Simulation summary

[PBE+D3] beta-trisilicon tetranitride (#176), (0001) surface, 5.8 Å film (remark: doubtful: it includes the strain energy of another functional's geometry): surface energy = 2.84 J/m2; vs observed: Si3N4 (phase not stated): mean surface energy 1.8 J/m² (clean powder surface)
[rev-vdW-DF2] Sn3ZnO4 (#99): computed energy band gap = 1.22 eV
[PBE] Al8PbIn3 (#164): ρ = 5.040 g/cm^3, nearest-neighbor distance averaged over all atoms = 2.910 Å, length of lattice vector a = 6.312 Å, cell length c = 7.329 Å, mean In–neighbor distance (12 nearest neighbors) = 3.156 Å, mean Pb–neighbor distance (12 nearest neighbors) = 3.194 Å
[PBE] RhRu3 (#44): DOS near E_F (about ±0.4 eV) = 0.981 states/eV per atom, ħω_p (directional average) = 7.409 eV, ρ_0λ averaged over transport directions = 5.209 10⁻¹⁶ Ω m², mixing energy relative to Ru and Rh in the P63/mmc structure = 3.592 meV/atom